Computed values

When C1 Hf3 N3 V1 (Amm2, #38) is calculated with DFT (LDA) (remark: doubtful), the volume is 10.7 Å³ per atom.

When C1 O2 Ti2 (I4/mmm, #139) (at 6 GPa) is calculated with PBE+D3(BJ), the volume is 11.4 Å³ per atom.